Simulation summary

HfTa2C2 (010) surface (Immm, no. 71), film 8.6 angstroms in thickness; GGA-PBEsol; work function φ: 3.85 eV